Simulation summary

Task: estimate the r²SCAN result for Pd2Fe7 (P-31m) (on the lattice of Co2Fe7).
Answer: mean nearest-neighbor separation 2.382 angstrom

Q: What does r2SCAN+D4 give for tetragonal KBaSF (P4/nmm, #129)?
A: The E_f is -2.6 eV per atom.

Task: estimate the MACE-MPA-0 (machine-learned potential) result for orthorhombic intermetallic Eu₂Pd₃ (Immm, #71).
Answer: atomic volume 23 A^3/atom

Q: What does HSE06 give for TiAgF6 (P-1) (+1.5% biaxial strain in the (001) plane)?
A: The maximum local spin moment is 0.712 μ_B.

Q: What does vdW-DF-cx give for rhombohedral Cd₂Mg₂SeTe₃ (R3m, #160)?
A: The atomic volume is 33 A^3/atom.

Task: estimate the PBEsol result for CuPtAl2 (Cmmm) (remark: doubtful: it relaxed to a cell whose proportions differ from the given one's by over 8%).
Answer: lowest optical phonon frequency at Γ (imaginary shown as negative) 95.27 cm⁻¹

Task: estimate the PET-OMat-S (machine-learned potential) result for orthorhombic scandium gallium aluminum nitride ScGaAl₂N₄ (Cmmm, #65) (ε_[100] = +2.4%, uniaxial).
Answer: atomic volume 10 A^3/atom

Task: estimate the vdW-DF-cx result for tetragonal SrCuO₂ (shear strain of +4.5% between the [110] and [001] directions).
Answer: N(E) within ~0.2 eV of EF 0.185 states/eV per atom, average Fermi velocity 6.577 10⁵ m/s, ΔE vs. the undeformed cell 4.981 meV/atom and shear stress component 2.696 GPa

Q: What does PBEsol give for cubic CsPN₂ (Fd3̄m, #227)?
A: The Poisson's ratio νH in the Hill approximation is 0.205, the aggregate compressional wave velocity VP is 7.697 km s⁻¹, the shear sound speed (polycrystalline) is 4.688 km s⁻¹ and the elastic Debye temperature θD is 644.1 K.

Q: What does BEEF-vdW give for tetragonal intermetallic HfCo₂Ag (P4/mmm, #123) (fixed HfCo₂Cu cell)?
A: The lowest optical phonon frequency at Γ (imaginary shown as negative) is 128.4 cm⁻¹.

Q: What does r2SCAN+D3(BJ) give for rhombohedral zirconium aluminum carbide Zr₆AlC (R3̄, #148)?
A: The atomic volume is 20 A^3/atom.

Q: What does SevenNet-0+D3(BJ) (machine-learned potential) give for orthorhombic zinc cadmium oxide ZnCd₂O₃ (Cmc2₁, #36)?
A: The shear sound speed (polycrystalline) is 1.881 km s⁻¹ and the elastic Debye temperature θD is 257.5 K.